trigonal Y$_6$C$_2$O$_2$N (P$\bar{3}$m1)
functional: DFT (r2SCAN)
V/N: 17 Å3/atom

Nb2Mo (I4/mmm)
functional: DFT (r2SCAN)
E$_{form}$: -0.1 eV per atom